Within B2GP-PLYP-D3(BJ)//ωB97X-D3(BJ), the CClBr2⁺ + F + 2e⁻ channel in electron ionization of gaseous CFClBr2 (remark: this method's mean absolute error is over its lab check's limit) is found to have a thermochemical threshold energy at 0 K of 12.16 eV.